Y6B7F6 in C2/m by r2SCAN+rVV10 -> formation energy -2.23 eV per atom
orthorhombic LiAgBr2 in Pmn2_1, orthorhombic by DFT (r2SCAN) -> volume 27.6 Å³ per atom
hexagonal NaI in P6_3/mmc, hexagonal by r2SCAN+rVV10 -> lowest optical vibration at Γ 41 cm⁻¹, highest vibration at Γ, with the longitudinal shift 183 cm⁻¹, mean frequency of the polar vibrations 130 cm⁻¹
Sr2NiIrO6 in C2/m by r2SCAN+U -> magnetic moment 0.00 μB per atom
tetragonal CsNa2BP2 in I4/mmm, tetragonal by a fit to the RPA's screening (on r2SCAN's bands) -> inverse range of the screening 1.10 Å⁻¹
rhombohedral TcH in R-3m, rhombohedral by DFT (r2SCAN) -> volume 8.0 Å³ per atom
tetragonal Bi2NbO4(AsO4) in I-4, tetragonal by an optimally tuned hybrid with spin-orbit coupling -> calculated band gap 4.01 eV
orthorhombic LiSr2PdH5 in Pmmm, orthorhombic by DFT (r2SCAN) -> formation energy -0.57 eV per atom